Simulation summary

crystal	system	method	remark	peak cross-section of the O K-edge absorption (1st of 2 peaks) [Mb]	peak cross-section of the O K-edge absorption (2nd of 2 peaks) [Mb]
amorphous In-Ga mixed oxide with a molar In-to-Ga ratio of 1:2	O atom (neighbours Ga at 1.84 Å (which has 4 O), Ga at 1.87 Å (5 O), Ga at 1.89 Å (6 O)), melt-quench model no. 6, without defects, 1 eV smearing, energy calibration from the experimental ZnO peak position	LAK with a full core hole on r²SCAN geometries	not checked against measurements; a learned potential made the glass	1.40	0.98